DFT results

We ran ωB97M-V//r2SCAN+rVV10 on the reaction Hf* + 4 F* + 4 NH3(g) → Hf vacancy + Hf(NH2)4(g) + 4 HF(g) at a top Hf atom (originally bonded to 6 F; already out on the surface, 6.3 Å from its lattice site) on fluorinated (-111) surface of monoclinic HfO2 with 18.3 F atoms per nm² (reconstructed surface, 1.31 nm² cell) (remark: r2SCAN+rVV10 missed its lab check on which materials etch; the surface has many rebuilt forms, and lower ones may exist; the surface is metastable, as it has a lower form) and found that its ΔE_overall per atom removed is 7.42 eV. We ran RPBE//r2SCAN+rVV10 on the reaction Pb* + 2 F* + 2 pyridine(g) → Pb vacancy + PbF2(py)2(g) (py = pyridine) at a top Pb atom (originally bonded to 7 F) on PbF2(111) in the β phase (1.35 nm² slab cell) (remark: not checked against measurements; the vacancy's form may be peculiar to r2SCAN+rVV10) and found that its ΔE_overall per atom removed is 2.12 eV. We ran RPBE//r2SCAN+rVV10 on the reaction Zr* + 4 F* + 2 SiH4(g) → Zr vacancy + ZrH2F2(g) + 2 SiH3F(g) at a top Zr atom (originally bonded to 6 F) on amorphous ZrF4 (1.39 nm² cell) (remark: r2SCAN+rVV10 missed its lab check on which materials etch; one site of one small amorphous model) and found that its ΔE_overall per atom removed is 3.74 eV. We ran rev-vdW-DF2//r2SCAN+rVV10 on the reaction Mn* + 2 Cl* + 2 HCOOH(g) → Mn vacancy + Mn(HCOO)2(g) + 2 HCl(g) at a top Mn atom (originally bonded to 5 Cl) on MnCl2(10-14) slab (1.58 nm² slab cell) (remark: r2SCAN+rVV10 missed its lab check on which materials etch) and found that its ΔE_overall per atom removed is 2.74 eV. When the reaction Ti* + 4 F* + 4 SiH4(g) → Ti vacancy + TiH4(g) + 4 SiH3F(g) at a top Ti atom (originally bonded to 4 O and 2 F) on anatase TiO2(101) fluorinated to 10.3 F per nm² (1.16 nm² slab cell) is calculated with r2SCAN+rVV10 (remark: this method missed its lab check on which materials etch), the ΔE_overall per atom removed is 8.32 eV. We ran ωB97M-V//r2SCAN+rVV10 on the reaction Zr* + 4 F* + 4 Si(CH3)3(OCH3)(g) → Zr(OCH3)4(g) + 4 SiF(CH3)3(g) at the added Zr atom (originally bonded to 6 F) on β-ZrF4(100) carrying one extra ZrF4 formula unit (1.54 nm² slab cell) (remark: r2SCAN+rVV10 missed its lab check on which materials etch) and found that its ΔE_overall per atom removed is 1.82 eV. We ran r2SCAN+rVV10 on the etch reaction LaCl3(s) + 2 Hacnac(g) → LaCl(acnac)2(g) + 2 HCl(g) (acnac = 4-iminopent-2-en-2-olate) of crystalline LaCl3 (P63/m) and found that its ΔE_overall per atom removed is 3.42 eV. When the reaction Ga* + 3 F* + Zn(C2H5)2(g) → Ga vacancy + GaF2(C2H5)(g) + ZnF(C2H5)(g) at a top Ga atom (originally bonded to 5 F) on non-crystalline GaF3 (1.39 nm² slab cell) is calculated with HSE06-D3(BJ)//r2SCAN+rVV10 (remark: r2SCAN+rVV10 missed its lab check on which materials etch; one site of one small amorphous model), the ΔE_overall per atom removed is 2.06 eV.